N2 adsorbed on the clean Ti(0001) surface (molecular adsorption, coverage 0.84 nm⁻²) was studied in rev-vdW-DF2 (remark: the same calculation in r2SCAN+rVV10 missed its lab check; the program warned about an electronic state), where its adsorption energy (negative if bound) equals -3.90 eV.
CH3CH(CH3)NCH2 adsorbed on Ni/Si-terminated NiSi(111) was studied in r2SCAN+rVV10//rev-vdW-DF2 (remark: the same calculation in rev-vdW-DF2 missed its lab check), where its adsorption energy E_ads (negative = bound) equals -2.82 eV and its formation energy taking CH4(g), NH3(g) and H2(g) as reference states equals 1.89 eV.
SiPh(OMe)3 adsorbed on bare β-Mo2N(001) (coverage 0.69 per nm², intact) was studied in r2SCAN+rVV10 (remark: this method missed its lab check; the surface is metastable, as it has a lower form), where its adsorption energy (negative if bound) equals -4.51 eV.
Rh(211) with adsorbed cyclo-CH(CH3)CH2CH2CH2CH2 was studied in optB88-vdW//rev-vdW-DF2 (remark: the same calculation in rev-vdW-DF2 missed its lab check), where its adsorption energy E_ads (negative = bound) equals -0.95 eV and its formation energy ΔEf with respect to gaseous CH4 and H2 equals 3.08 eV.
SiCl4/a-SiO2 (4.1 F nm⁻²) (molecular adsorption, coverage 0.69 nm⁻²) was studied in RPA@PBEsol//r2SCAN+rVV10 (remark: not checked against measurements; one small patch, and a learned potential made the glass; the surface is metastable, as it has a lower form), where its adsorption energy (negative if bound) equals -0.34 eV.
MoCl5 adsorbed on amorphous Si2N2O with 1.7 NH2, 3.4 OH and 3.4 NH per nm² (coverage 0.85 per nm², intact) was studied in r2SCAN+rVV10 (remark: not checked against measurements; one small patch, and a learned potential made the glass; the surface is metastable, as it has a lower form; a bond of the surface opens), where its adsorption energy (negative if bound) equals -1.47 eV.
dicobalt hexacarbonyl tert-butylacetylene adsorbed on fluorinated β-Ga2O3(010), with 2.9 terminal F and 8.7 bridging F per nm² (coverage 0.73 per nm², intact) was studied in r2SCAN+rVV10 (remark: not checked against measurements; the surface is metastable, as it has a lower form), where its adsorption energy (negative if bound) equals -1.53 eV.
Within rev-vdW-DF2, py adsorbed on a clean copper (100) surface (py = pyridine) (molecular adsorption, coverage 0.99 nm⁻²) (remark: the same calculation in r2SCAN+rVV10 missed its lab check) is found to have an adsorption energy (negative if bound) of -0.79 eV.